Computed values

Calculations on Be5ZnAs2Se3 (space group No. 44) with r2SCAN+rVV10 yield a volume per atom of 16.9 Å^3/atom.
Calculations on RbNiGa4As2 (space group No. 166) (spin-orbit: if heavy) with phonons alone in r2SCAN, at 300 K yield an intrinsic (phonon-limited) resistivity ρe-ph at room temperature (r²SCAN plus SOC correction, if any) of 24.92 uOhm cm and an electronic mean free path ℓ at room temperature from r²SCAN, with any spin–orbit coupling correction included of 18.2 nm.
Calculations on Hg2SnP2Se (space group No. 119) (temperature: 300) with Boltzmann equation in PET-MAD, on a structure that the potential relaxed and DFT didn't yield a relative coherence contribution to the lattice thermal conductivity at room temperature (BTE, machine-learned potential) of 2.63 %, a Γ_4ph/Γ_total of heat-carrying modes (300 K, BTE, ML potential) of 34.6 %, a phonon mean free path at which the normalized cumulative κL reaches 0.5 (BTE with an MLFF, T = 300 K) of 27.1 nm, an a-axis lattice thermal conductivity at room temperature (BTE, machine-learned potential) of 2.79 W m⁻¹ K⁻¹, a lattice contribution to the thermal conductivity along b at room temperature (Boltzmann transport, ML interatomic potential) of 2.79 W m⁻¹ K⁻¹ and a lattice thermal conductivity along the c axis at room temperature (BTE, MLIP) of 1.32 W m⁻¹ K⁻¹.
With r2SCANh, we obtain for HgB2Se2 (space group P-3m1) a calculated E_gap of 1.12 eV.
With r2SCAN meta-GGA, we obtain for the (310) surface of CaDyLuTa2WN6 (space group C2221) an electron work function of 3.10 eV.
With r2SCAN meta-GGA, we obtain for a (1 1 1)-oriented surface of NiIr3 (space group No. 221) a specific surface energy of 2.23 J/m².
With AMSET without the carriers' screening of phonons (r2SCAN's bands fitted to HSE06's, with spin-orbit coupling), we obtain for CsInSb4 (space group C2) (temperature: 600, bands: hse06, carriers: electrons, doping: 19) an AMSET thermopower at n = 10¹⁹ cm⁻³ and T = 600 K of -430 uV/K.
Calculations on LaN2 (space group C2/c) with r2SCAN meta-GGA yield a line resistivity at 8 nm linewidth and 300 K (square cross-section, r2SCAN) of 32.1 uOhm cm.
Calculations on KSrPb2Hf2TiTaS12 (space group No. 6) with Meep, on r2SCAN with the gap of HSE06 yield a polarization extinction ratio (PER) of the wire grid at 248 nm of 52.1 dB and a WGP transmission T (λ = 248 nm) of 42 %.
Calculations on a (01-12)-oriented surface of Mn2GaCr3Se8 (space group No. 166) with r2SCAN meta-GGA (remark: may be polar) yield a specific surface energy of 0.66 J/m².
With phonons at Γ and the response to a field (r2SCAN), we obtain for Pb3O4 (space group P42/mbc) a zero-frequency dielectric constant ε(0) given to AMSET of 15.7 and an effective PO phonon energy ħω_PO of 38 meV.
Calculations on La4Ti3O12 (space group No. 148) with r2SCAN, of the electrons alone, at long wavelengths yield a Δn of 0.152 and an optical index n of 2.345.
Calculations on Cu3TeS2 (space group No. 44) with r2SCAN meta-GGA yield a ΔEf of -0.21 eV/atom.
Calculations on LiY3MgAs4 (space group No. 160) with r2SCAN+rVV10 yield a ΔEf of -1.49 eV/atom.
Calculations on Pd2PtS3 (space group No. 66) (temperature: 300) with Boltzmann equation in PET-MAD, on a structure that the potential relaxed and DFT didn't yield a relative coherence contribution to the lattice thermal conductivity at room temperature (BTE, machine-learned potential) of 0.76 %, a Γ_4ph/Γ_total of heat-carrying modes (300 K, BTE, ML potential) of 8.2 %, a phonon mean free path at which the normalized cumulative κL reaches 0.5 (BTE with an MLFF, T = 300 K) of 130.6 nm, an a-axis lattice thermal conductivity at room temperature (BTE, machine-learned potential) of 31.03 W m⁻¹ K⁻¹, a lattice contribution to the thermal conductivity along b at room temperature (Boltzmann transport, ML interatomic potential) of 23.36 W m⁻¹ K⁻¹ and a lattice thermal conductivity along the c axis at room temperature (BTE, MLIP) of 24.61 W m⁻¹ K⁻¹.
Calculations on V4W5O25 (space group I-4) with r2SCAN+U (remark: without LO-TO splitting) yield a highest optical phonon frequency at Γ of 1068 cm-1.
Calculations on the (0001) surface of gamma-GaSe (space group R3m) with r2SCAN+rVV10 yield a specific surface energy of 0.13 J/m².
Calculations on Ta (space group Pm-3n) with r2SCAN meta-GGA yield a ΔEf of 0.02 eV/atom.
Calculations on GeTe (space group Cmcm) with r2SCAN meta-GGA yield a magnetic moment per atom of 0.00 μ_B/atom.
With r2SCAN+rVV10, we obtain for Si3C (space group P-4m2) a width of the photon-energy interval showing hyperbolic behaviour of 0.00 eV, a C* value in CIELAB colour space of 5, a lightness L* of 62, a color coordinate a* of 1, a b* (yellowness/blueness) of -5 and a lowest of the three principal plasma energies of 1.20 eV.
With r2SCAN meta-GGA, we obtain for Mo2C8O2NCl4 (space group No. 38) a reflectance difference between polarizations at 633 nm of 57 points.
Calculations on BaWO4 (space group No. 141) with r2SCAN meta-GGA yield a magnetic moment per atom of 0.00 μ_B/atom.
Calculations on OsW2Te4 (space group No. 2) with r2SCAN+rVV10 yield a volume per atom of 25.3 Å^3/atom.
With r2SCAN+rVV10, we obtain for chalcopyrite MgSiAs2 (space group I-42d) a mass per unit volume of 3.62 g/cm^3, an energy relative to the most stable decomposition products of -21 meV atom⁻¹ and a cohesion energy of 3.60 eV/atom.